Simulation summary

We ran RPBE//rev-vdW-DF2 on the decomposition of SiF2* to SiF* + F* over silicon-terminated C54 TiSi2(111) with additional preadsorbed silicon (17.6 atoms/nm²) (surface cell area 1.36 nm²) (remark: the layer has a lower arrangement that the search missed; the barrier may be far too high, as the path may not begin at the reactant's lowest pose; the surface itself rearranges; the layer rearranges into a lower form than its reference; the search may have missed a lower arrangement of the layer) and found that its TS energy vs. gas-phase reactant is -0.43 eV and its coverage-induced shift of the transition-state energy from its clean-surface value, both relative to the gas phase is -0.30 eV.
When the reaction Ru(C6H6)(chd)* → Ru(cyclo[CCHCHCHCHCH])(chd)* + H* on Ru(0001) precovered with 3.8 CO per nm² (1.59 nm² cell, chd: 1,3-cyclohexadiene) is calculated with r2SCAN+rVV10//rev-vdW-DF2 (remark: the same calculation in rev-vdW-DF2 missed its lab check on clean surfaces' barriers; any barrier to entering the layer is left out), the TS energy vs. gas-phase reactant is -1.40 eV.
When the surface reaction MoCl5_ads → MoCl4_ads + Cl_ads on Mo(110) with 10.7 × 10¹⁴ cm⁻² of preadsorbed NH (surface cell area 1.12 nm²) is calculated with optB88-vdW//rev-vdW-DF2 (remark: the same calculation in rev-vdW-DF2 missed its lab check on clean surfaces' barriers; the barrier may be too high, as the path starts above the reactants' lowest state; the layer rearranges into a higher form than its reference, and a lower one may exist), the TS energy vs. gas-phase reactant is -1.69 eV.
When the reaction Al(CH3CH(CH2)CH3)2(Me-amd)* → Al(CH3CH(CH2)CH3)(Me-amd)* + CH3CH(CH2)CH3* on Al-terminated θ-CuAl2(001) (Me-amd: N,N'-dimethylacetamidinate) is calculated with RPBE//rev-vdW-DF2, the TS energy vs. gas-phase reactant is 0.99 eV.
When MoO2I2(ads) → MoO2I(ads) + I(ads) on Si-terminated tetragonal MoSi2(112) is calculated with rev-vdW-DF2 (remark: this method missed its lab check; the barrier may be too low, as DFT didn't follow the whole path), the TS energy vs. gas-phase reactant is -3.22 eV.
We ran RPBE//rev-vdW-DF2 on the dissociation of adsorbed AlH2(Me-amd) into adsorbed AlH2 and adsorbed Me-amd on Cu(111) (Me-amd: N,N'-dimethylacetamidinate) (remark: DFT didn't follow the whole path; a reactant or product has no intact minimum) and found that its TS energy vs. gas-phase reactant is 1.06 eV.
We ran rev-vdW-DF2 on the reaction Ni(CO)4* → Ni(CO)3* + CO* on Al/Ni-terminated NiAl(110) precovered with 4.3 CO per nm² (surface cell area 0.94 nm²) (remark: this method missed its lab check on clean surfaces' barriers; any barrier to entering the layer is left out) and found that its TS energy vs. gas-phase reactant is -0.31 eV.
We ran RPBE//rev-vdW-DF2 on SiCl4_ads → SiCl3_ads + Cl_ads on silicon-terminated Mo5Si3(110) and found that its TS energy vs. gas-phase reactant is 1.08 eV.